Simulation summary

DFT-r2SCAN gives YPtPdIn (F-43m) (remark: without LO-TO splitting) a highest Γ-point phonon frequency of 176 cm⁻¹.